First-principles data

crystal	system	method	remark	nuclear quadrupole coupling constant C_Q of ⁷¹Ga [MHz]	electric field gradient asymmetry parameter
amorphous InGaZnO4	Ga atom (bonded to 4 O; 3.00 Å from the defect) at an O vacancy (charge 0; the missing O was bonded to 1 In and 2 Zn; nearest metals Zn at 1.9 Å, In at 1.9 Å, Zn at 2.3 Å, Ga at 2.8 Å and Ga at 3.0 Å)	DFT-r2SCAN	such values missed their lab check; a learned potential made the glass	12.3	0.41